{"formula": "PdNiSn₄", "sg": "#123", "xc": "SOGGA", "remark": "without LO-TO splitting", "ω_max(Γ) [cm-1]": 181}
{"formula": "Cr₂NiB₂", "sg": "#71", "xc": "GGA-PBEsol", "remark": "without LO-TO splitting", "ω_max(Γ) [cm-1]": 842}
{"formula": "Ni₅GeAs", "sg": "#123", "xc": "PET-OMat-S (machine-learned potential)", "remark": "without LO-TO splitting", "ω_max(Γ) [cm-1]": 299}
{"formula": "MgSb₂", "sg": "#64", "xc": "SevenNet-l3i5 (machine-learned potential)", "remark": "without LO-TO splitting", "ω_max(Γ) [cm-1]": 228}
{"formula": "RuGa₂", "sg": "#123", "xc": "MACE-MPA-0 (machine-learned potential)", "remark": "without LO-TO splitting", "ω_max(Γ) [cm-1]": 224}
{"formula": "ordered Y₂S₀.₅Se₂.₅", "sg": "#12", "xc": "PET-OMAD-S (machine-learned potential)", "remark": "without LO-TO splitting", "ω_max(Γ) [cm-1]": 244}
{"formula": "ordered CsPt₂Se₀.₅S₂.₅", "sg": "#8", "xc": "PET-OMat-S (machine-learned potential)", "remark": "without LO-TO splitting", "ω_max(Γ) [cm-1]": 338}
{"formula": "ordered CdSe₀.₅Te₀.₅", "sg": "#115", "case": "uniaxial strain ∥ [100]: +2%", "xc": "Stillinger-Weber (force field)", "remark": "without LO-TO splitting", "ω_max(Γ) [cm-1]": 240}
{"formula": "Ta3NiO8", "sg": "Cm", "xc": "MACE-MPA-0 (machine-learned potential)", "remark": "without LO-TO splitting", "ω_max(Γ) [cm-1]": 914}
{"formula": "Sc₂RuAlO₆", "sg": "#148", "xc": "MACE-MPA-0 (machine-learned potential)", "remark": "without LO-TO splitting", "ω_max(Γ) [cm-1]": 631}
{"formula": "Mo₃NbCN₃", "sg": "#38", "xc": "GGA-PBEsol", "remark": "without LO-TO splitting", "ω_max(Γ) [cm-1]": 614}
{"formula": "Sc₃Pb₇", "sg": "#65", "xc": "GGA-PBEsol", "remark": "without LO-TO splitting", "ω_max(Γ) [cm-1]": 171}
{"formula": "Ir₉Pt", "sg": "#187", "xc": "GFN1-xTB (tight binding)", "remark": "without LO-TO splitting", "ω_max(Γ) [cm-1]": 118}
{"formula": "LiSmSe₂", "sg": "#166", "xc": "PET-OMat-S (machine-learned potential)", "remark": "without LO-TO splitting", "ω_max(Γ) [cm-1]": 233}
{"formula": "ordered Ta₀.₆₂₅Nb₀.₃₇₅", "sg": "#229", "xc": "PET-OMat-S (machine-learned potential)", "remark": "without LO-TO splitting", "ω_max(Γ) [cm-1]": 187}
{"formula": "UCo2Ge2", "sg": "I4/mmm", "case": "+0.8% biaxial strain in the (001) plane", "xc": "GGA-PBEsol", "remark": "without LO-TO splitting", "ω_max(Γ) [cm-1]": 303}
{"formula": "SrGeCl₆", "sg": "#225", "xc": "PBEsol+D3(BJ)-ATM", "remark": "without LO-TO splitting", "ω_max(Γ) [cm-1]": 346}
{"formula": "NbCoCu₄", "sg": "#216", "xc": "MACE-MPA-0 (machine-learned potential)", "remark": "without LO-TO splitting", "ω_max(Γ) [cm-1]": 343}
{"formula": "Ti₂CdI₄", "sg": "#12", "xc": "SOGGA", "remark": "without LO-TO splitting", "ω_max(Γ) [cm-1]": 287}
{"formula": "Lu₄CO₃", "sg": "#65", "xc": "SevenNet-0 (machine-learned potential)", "remark": "without LO-TO splitting", "ω_max(Γ) [cm-1]": 475}
{"formula": "Ti2CoCu", "sg": "I4/mmm", "xc": "PET-OMat-S (machine-learned potential)", "remark": "without LO-TO splitting", "ω_max(Γ) [cm-1]": 253}
{"formula": "Mg₃La₃Pt₂Zn", "sg": "#189", "xc": "PET-OMat-S (machine-learned potential)", "remark": "without LO-TO splitting", "ω_max(Γ) [cm-1]": 231}
{"formula": "Na₃LaAs₂", "sg": "#164", "xc": "GGA-PBEsol", "remark": "without LO-TO splitting", "ω_max(Γ) [cm-1]": 235}
{"formula": "La3RhIn3Sn2", "sg": "P-62m", "xc": "PET-MAD-S 1.6 (machine-learned potential)", "remark": "without LO-TO splitting", "ω_max(Γ) [cm-1]": 133}